Simulation summary

DFT (r2SCAN) predicts that Ti4InSnC2 [P-6m2] has a N(E) within ~0.2 eV of E_F of 0.363 states/eV per atom.

DFT (r2SCAN) predicts that CoNiCu4 [Cm] has a N(E) within ~0.2 eV of E_F of 0.581 states/eV per atom, a spin polarization P close to the Fermi level of -37.92 % and a largest local magnetic moment (spin contribution) of 1.950 μB.

v2-sregTM predicts that a (010)-oriented NbTi5C6 surface [C2/m] (9.2 Å thick) has a N(E) within ~0.2 eV of E_F of 0.398 states/eV per atom.

DFT (PBEsol) gives a (110)-oriented Co4Ga3Al surface [P4/mmm] (4.0 Å thick) a N(E) within ~0.2 eV of E_F of 1.536 states/eV per atom, a spin polarization P close to the Fermi level of -62.46 % and a largest local magnetic moment (spin contribution) of 0.835 μB.

DFT (PBEsol) gives a (001)-oriented Mn2Fe surface [C2/c] (5.9 Å thick) (remark: doubtful) a N(E) within ~0.2 eV of E_F of 1.828 states/eV per atom.

hybrid DFT (HSE06) predicts that a thin film exposing the (101) face of PtGaSi (~10 Å thick, indexed on the ordered crystal's axes, outermost Ga replaced by In) (remark: doubtful) has a N(E) within ~0.2 eV of E_F of 0.381 states/eV per atom.

OFR2 predicts that a (001)-oriented CuTeSe surface [P2_13] (12.6 Å thick) has a N(E) within ~0.2 eV of E_F of 0.662 states/eV per atom.

hybrid DFT (HSE06) predicts that GdGa2 [P6/mmm] has a N(E) within ~0.2 eV of E_F of 0.323 states/eV per atom, a spin polarization P close to the Fermi level of -7.21 % and a largest local magnetic moment (spin contribution) of 7.186 μB.

DFT (r2SCAN) predicts that WFePt2 [P4/mmm] has a N(E) within ~0.2 eV of E_F of 0.481 states/eV per atom, an average electron speed at the Fermi level of 5.338 10⁵ m/s, a spin polarization P close to the Fermi level of -27.67 % and a largest local magnetic moment (spin contribution) of 3.286 μB.

hybrid DFT (HSE06) gives a (10-10) film of Mn2Ge (about 14 Å thick, with Ni for the outermost Mn) a N(E) within ~0.2 eV of E_F of 0.313 states/eV per atom, a spin polarization P close to the Fermi level of -9.65 % and a largest local magnetic moment (spin contribution) of 3.986 μB.

DFT (PBEsol) predicts that a (100)-oriented BaZrIr surface [P4/nmm] (7.0 Å thick) has a N(E) within ~0.2 eV of E_F of 1.458 states/eV per atom.

DFT (PBEsol) predicts that a (101)-oriented Ni2AuIn2 surface [P4/mbm] (12.0 Å thick) has a N(E) within ~0.2 eV of E_F of 0.606 states/eV per atom.

DFT (r2SCAN) gives ZrMnGe2 [P4/nmm] (remark: doubtful) a N(E) within ~0.2 eV of E_F of 0.398 states/eV per atom and a spin polarization P close to the Fermi level of -3.88 %.

DFT (r2SCAN) predicts that La3CSb [P6_3/mmc] has a N(E) within ~0.2 eV of E_F of 0.961 states/eV per atom.

r2SCAN+rVV10 predicts that a (001)-oriented A15 iron surface [Pm-3n] (5.0 Å thick) has a N(E) within ~0.2 eV of E_F of 0.707 states/eV per atom, a spin polarization P close to the Fermi level of -66.33 % and a largest local magnetic moment (spin contribution) of 3.088 μB.

DFT (PBEsol) gives a (11-20)-oriented Zr4ZnInC2 surface [P-6m2] (5.0 Å thick) a N(E) within ~0.2 eV of E_F of 0.855 states/eV per atom.